Simulation summary

crystal	symmetry	case	functional	remark	result
trigonal CaAgAlF$_{6}$	P$\bar{3}$1c, no. 163	conduction electrons	r2SCAN + SOC	-	Seebeck coefficient at 600 K (doping 1e+18 per cm³) -518 μV/K; Seebeck coefficient at 600 K (doping 1e+19 per cm³) -322 μV/K; Seebeck coefficient at 600 K (doping 1e+20 per cm³) -144 μV/K
Mg2SiO4	P-3m1	holes	r2SCAN + SOC	-	Seebeck coefficient at 600 K (doping 1e+18 per cm³) 763 μV/K; Seebeck coefficient at 600 K (doping 1e+19 per cm³) 564 μV/K; Seebeck coefficient at 600 K (doping 1e+20 per cm³) 367 μV/K; Seebeck coefficient at 600 K (doping 1e+21 per cm³) 179 μV/K
Pb2ZrTiO6	Cm	electrons	r2SCAN + SOC	-	Seebeck coefficient at 600 K (doping 1e+18 per cm³) -653 μV/K; Seebeck coefficient at 600 K (doping 1e+19 per cm³) -456 μV/K; Seebeck coefficient at 600 K (doping 1e+20 per cm³) -269 μV/K; Seebeck coefficient at 600 K (doping 1e+21 per cm³) -130 μV/K
orthorhombic Li$_{3}$AuS$_{2}$	Ibam, no. 72	conduction electrons	HSE06 + SOC	-	Seebeck coefficient at 600 K (doping 1e+18 per cm³) -528 μV/K; Seebeck coefficient at 600 K (doping 1e+19 per cm³) -331 μV/K; Seebeck coefficient at 600 K (doping 1e+20 per cm³) -151 μV/K; Seebeck coefficient at 600 K (doping 1e+21 per cm³) -32 μV/K
Y2SnF8	C2/m	electrons	r2SCAN + SOC	-	Seebeck coefficient at 600 K (doping 1e+18 per cm³) -638 μV/K; Seebeck coefficient at 600 K (doping 1e+19 per cm³) -441 μV/K; Seebeck coefficient at 600 K (doping 1e+20 per cm³) -249 μV/K; Seebeck coefficient at 600 K (doping 1e+21 per cm³) -105 μV/K
B20 RuGe	-	conduction electrons	r2SCAN + SOC	The undoped crystal's own electrons and holes change the coefficient by 10 μV/K or more up to 10²⁰ per cm³ at 300 K, up to 10²¹ at 600 K and up to 10²¹ at 900 K, and the second set's often at heavier doping and lower temperature too. Those values hang on the gap, and on giving electrons and holes the same relaxation time. HSE06 gives these bands a gap of 0.52 eV	Seebeck coefficient at 600 K (doping 1e+18 per cm³) -33 μV/K; Seebeck coefficient at 600 K (doping 1e+19 per cm³) -36 μV/K; Seebeck coefficient at 600 K (doping 1e+20 per cm³) -60 μV/K; Seebeck coefficient at 600 K (doping 1e+21 per cm³) -172 μV/K
monoclinic CuPSe$_{4}$	C2/c, no. 15	p-type carriers	r2SCAN + SOC	The undoped crystal's own electrons and holes change the coefficient by 10 μV/K or more up to 10¹⁸ per cm³ at 600 K and up to 10²⁰ at 900 K, and the second set's often at heavier doping and lower temperature too. Those values, of which some even have their sign reversed, hang on the gap, and on giving electrons and holes the same relaxation time. r2SCAN usually makes a gap too narrow. HSE06 gives these bands a gap of 1.24 eV	Seebeck coefficient at 600 K (doping 1e+18 per cm³) 308 μV/K; Seebeck coefficient at 600 K (doping 1e+19 per cm³) 547 μV/K; Seebeck coefficient at 600 K (doping 1e+20 per cm³) 358 μV/K; Seebeck coefficient at 600 K (doping 1e+21 per cm³) 167 μV/K
orthorhombic Ag$_{2}$SnSeS$_{2}$	Cmc2$_{1}$, no. 36	p-type carriers	HSE06 + SOC	-	Seebeck coefficient at 600 K (doping 1e+18 per cm³) 685 μV/K; Seebeck coefficient at 600 K (doping 1e+19 per cm³) 487 μV/K; Seebeck coefficient at 600 K (doping 1e+20 per cm³) 293 μV/K; Seebeck coefficient at 600 K (doping 1e+21 per cm³) 124 μV/K
Ba2PdHfO6	Fm-3m	holes	r2SCAN + SOC	The undoped crystal's own electrons and holes change the coefficient by 10 μV/K or more up to 10¹⁸ per cm³ at 900 K, and the second set's often at heavier doping and lower temperature too. Those values hang on the gap, and on giving electrons and holes the same relaxation time. r2SCAN usually makes a gap too narrow. HSE06 gives these bands a gap of 2.85 eV	Seebeck coefficient at 600 K (doping 1e+18 per cm³) 839 μV/K; Seebeck coefficient at 600 K (doping 1e+19 per cm³) 640 μV/K; Seebeck coefficient at 600 K (doping 1e+20 per cm³) 443 μV/K; Seebeck coefficient at 600 K (doping 1e+21 per cm³) 250 μV/K
C2H2BrN3Zn	P21/c	holes	HSE06 + SOC	The holes are so heavy that they may hop rather than move in bands, which the calculation assumes	Seebeck coefficient at 600 K (doping 1e+18 per cm³) 804 μV/K; Seebeck coefficient at 600 K (doping 1e+19 per cm³) 605 μV/K; Seebeck coefficient at 600 K (doping 1e+20 per cm³) 407 μV/K; Seebeck coefficient at 600 K (doping 1e+21 per cm³) 206 μV/K
BaLaCuTeS2	Cmcm	electrons	r2SCAN + SOC	-	Seebeck coefficient at 600 K (doping 1e+18 per cm³) -560 μV/K; Seebeck coefficient at 600 K (doping 1e+19 per cm³) -363 μV/K; Seebeck coefficient at 600 K (doping 1e+20 per cm³) -176 μV/K; Seebeck coefficient at 600 K (doping 1e+21 per cm³) -48 μV/K
sodalite-type Cd$_{4}$Al$_{6}$O$_{12}$Te	-	conduction electrons	r2SCAN + SOC	-	Seebeck coefficient at 600 K (doping 1e+18 per cm³) -449 μV/K; Seebeck coefficient at 600 K (doping 1e+19 per cm³) -255 μV/K; Seebeck coefficient at 600 K (doping 1e+20 per cm³) -95 μV/K
BaSc2(SeO3)4	P-1	holes	HSE06 + SOC	-	Seebeck coefficient at 600 K (doping 1e+18 per cm³) 706 μV/K; Seebeck coefficient at 600 K (doping 1e+19 per cm³) 508 μV/K; Seebeck coefficient at 600 K (doping 1e+20 per cm³) 312 μV/K; Seebeck coefficient at 600 K (doping 1e+21 per cm³) 129 μV/K
Ti(CO3)2	P21/c	holes	HSE06 + SOC	-	Seebeck coefficient at 600 K (doping 1e+18 per cm³) 778 μV/K; Seebeck coefficient at 600 K (doping 1e+19 per cm³) 580 μV/K; Seebeck coefficient at 600 K (doping 1e+20 per cm³) 384 μV/K; Seebeck coefficient at 600 K (doping 1e+21 per cm³) 203 μV/K
tetragonal LaIrGe$_{3}$	I4mm, no. 107	p-type carriers	HSE06 + SOC	-	Seebeck coefficient at 600 K (doping 1e+18 per cm³) 2 μV/K; Seebeck coefficient at 600 K (doping 1e+19 per cm³) 2 μV/K; Seebeck coefficient at 600 K (doping 1e+20 per cm³) 2 μV/K; Seebeck coefficient at 600 K (doping 1e+21 per cm³) 3 μV/K
cubic ScRh$_{3}$C	Pm$\bar{3}$m, no. 221	conduction electrons	HSE06 + SOC	-	Seebeck coefficient at 600 K (doping 1e+18 per cm³) 37 μV/K; Seebeck coefficient at 600 K (doping 1e+19 per cm³) 31 μV/K; Seebeck coefficient at 600 K (doping 1e+20 per cm³) -23 μV/K; Seebeck coefficient at 600 K (doping 1e+21 per cm³) -74 μV/K
BaZr4(PO4)6	R-3	holes	r2SCAN + SOC	The holes are so heavy that they may hop rather than move in bands, which the calculation assumes	Seebeck coefficient at 600 K (doping 1e+18 per cm³) 831 μV/K; Seebeck coefficient at 600 K (doping 1e+19 per cm³) 633 μV/K; Seebeck coefficient at 600 K (doping 1e+20 per cm³) 434 μV/K; Seebeck coefficient at 600 K (doping 1e+21 per cm³) 235 μV/K
tetragonal ZnBeSi$_{2}$N$_{4}$	I$\bar{4}$, no. 82	p-type carriers	r2SCAN + SOC	-	Seebeck coefficient at 600 K (doping 1e+18 per cm³) 830 μV/K; Seebeck coefficient at 600 K (doping 1e+19 per cm³) 632 μV/K; Seebeck coefficient at 600 K (doping 1e+20 per cm³) 435 μV/K; Seebeck coefficient at 600 K (doping 1e+21 per cm³) 250 μV/K
hexagonal GeSb2Te4	R-3m	electrons	HSE06 + SOC	-	Seebeck coefficient at 600 K (doping 1e+18 per cm³) -98 μV/K; Seebeck coefficient at 600 K (doping 1e+19 per cm³) -254 μV/K; Seebeck coefficient at 600 K (doping 1e+20 per cm³) -132 μV/K; Seebeck coefficient at 600 K (doping 1e+21 per cm³) -107 μV/K
monoclinic NbOI$_{2}$	C2, no. 5	conduction electrons	HSE06 + SOC	-	Seebeck coefficient at 600 K (doping 1e+18 per cm³) -662 μV/K; Seebeck coefficient at 600 K (doping 1e+19 per cm³) -464 μV/K; Seebeck coefficient at 600 K (doping 1e+20 per cm³) -268 μV/K; Seebeck coefficient at 600 K (doping 1e+21 per cm³) -85 μV/K
monoclinic Li$_{2}$SnSe$_{3}$	Cc, no. 9	conduction electrons	HSE06 + SOC	-	Seebeck coefficient at 600 K (doping 1e+18 per cm³) -473 μV/K; Seebeck coefficient at 600 K (doping 1e+19 per cm³) -282 μV/K; Seebeck coefficient at 600 K (doping 1e+20 per cm³) -136 μV/K; Seebeck coefficient at 600 K (doping 1e+21 per cm³) -71 μV/K
ZnBeS2	Pna21	holes	r2SCAN + SOC	-	Seebeck coefficient at 600 K (doping 1e+18 per cm³) 657 μV/K; Seebeck coefficient at 600 K (doping 1e+19 per cm³) 460 μV/K; Seebeck coefficient at 600 K (doping 1e+20 per cm³) 268 μV/K; Seebeck coefficient at 600 K (doping 1e+21 per cm³) 114 μV/K
Zn2SeS	P3m1	holes	HSE06 + SOC	-	Seebeck coefficient at 600 K (doping 1e+18 per cm³) 558 μV/K; Seebeck coefficient at 600 K (doping 1e+19 per cm³) 363 μV/K; Seebeck coefficient at 600 K (doping 1e+20 per cm³) 193 μV/K; Seebeck coefficient at 600 K (doping 1e+21 per cm³) 81 μV/K
orthorhombic SrAu$_{2}$GeSe$_{4}$	I222, no. 23	p-type carriers	HSE06 + SOC	-	Seebeck coefficient at 600 K (doping 1e+18 per cm³) 503 μV/K; Seebeck coefficient at 600 K (doping 1e+19 per cm³) 307 μV/K; Seebeck coefficient at 600 K (doping 1e+20 per cm³) 128 μV/K
MgZnS2	P-4m2	electrons	r2SCAN + SOC	-	Seebeck coefficient at 600 K (doping 1e+18 per cm³) -401 μV/K; Seebeck coefficient at 600 K (doping 1e+19 per cm³) -211 μV/K; Seebeck coefficient at 600 K (doping 1e+20 per cm³) -70 μV/K
Cs2Te2	Pbam	electrons	r2SCAN + SOC	The undoped crystal's own electrons and holes change the coefficient by 10 μV/K or more up to 10¹⁸ per cm³ at 900 K, and the second set's often at heavier doping and lower temperature too. Those values hang on the gap, and on giving electrons and holes the same relaxation time. r2SCAN usually makes a gap too narrow. HSE06 gives these bands a gap of 1.74 eV	Seebeck coefficient at 600 K (doping 1e+18 per cm³) -694 μV/K; Seebeck coefficient at 600 K (doping 1e+19 per cm³) -496 μV/K; Seebeck coefficient at 600 K (doping 1e+20 per cm³) -301 μV/K; Seebeck coefficient at 600 K (doping 1e+21 per cm³) -123 μV/K
tetragonal LiBeAs	P4/nmm, no. 129	conduction electrons	r2SCAN + SOC	-	Seebeck coefficient at 600 K (doping 1e+18 per cm³) -504 μV/K; Seebeck coefficient at 600 K (doping 1e+19 per cm³) -310 μV/K; Seebeck coefficient at 600 K (doping 1e+20 per cm³) -150 μV/K; Seebeck coefficient at 600 K (doping 1e+21 per cm³) -113 μV/K
tetragonal Sr$_{4}$Hf$_{3}$O$_{10}$	I4/mmm, no. 139	conduction electrons	HSE06 + SOC	-	Seebeck coefficient at 600 K (doping 1e+18 per cm³) -534 μV/K; Seebeck coefficient at 600 K (doping 1e+19 per cm³) -337 μV/K; Seebeck coefficient at 600 K (doping 1e+20 per cm³) -154 μV/K; Seebeck coefficient at 600 K (doping 1e+21 per cm³) -64 μV/K
triclinic SrH$_{4}$P$_{2}$O$_{6}$	P$\bar{1}$, no. 2	conduction electrons	r2SCAN + SOC	-	Seebeck coefficient at 600 K (doping 1e+18 per cm³) -771 μV/K; Seebeck coefficient at 600 K (doping 1e+19 per cm³) -572 μV/K; Seebeck coefficient at 600 K (doping 1e+20 per cm³) -374 μV/K; Seebeck coefficient at 600 K (doping 1e+21 per cm³) -181 μV/K
orthorhombic CuInS$_{2}$	Pna2$_{1}$, no. 33	p-type carriers	HSE06 + SOC	-	Seebeck coefficient at 600 K (doping 1e+18 per cm³) 670 μV/K; Seebeck coefficient at 600 K (doping 1e+19 per cm³) 473 μV/K; Seebeck coefficient at 600 K (doping 1e+20 per cm³) 280 μV/K; Seebeck coefficient at 600 K (doping 1e+21 per cm³) 117 μV/K
orthorhombic CaRhIn$_{4}$	Pmma, no. 51	p-type carriers	r2SCAN + SOC	The undoped crystal's own electrons and holes change the coefficient by 10 μV/K or more up to 10²¹ per cm³ at 300 K, up to 10²¹ at 600 K and up to 10²¹ at 900 K, and the second set's often at heavier doping and lower temperature too. Those values, of which some even have their sign reversed, hang on the overlap, and on giving electrons and holes the same relaxation time. HSE06 gives these bands no gap	Seebeck coefficient at 600 K (doping 1e+18 per cm³) 1 μV/K; Seebeck coefficient at 600 K (doping 1e+19 per cm³) 1 μV/K; Seebeck coefficient at 600 K (doping 1e+20 per cm³) 1 μV/K; Seebeck coefficient at 600 K (doping 1e+21 per cm³) -1 μV/K
monoclinic ZnSiO$_{3}$ pyroxene	-	conduction electrons	HSE06 + SOC	-	Seebeck coefficient at 600 K (doping 1e+18 per cm³) -473 μV/K; Seebeck coefficient at 600 K (doping 1e+19 per cm³) -278 μV/K; Seebeck coefficient at 600 K (doping 1e+20 per cm³) -109 μV/K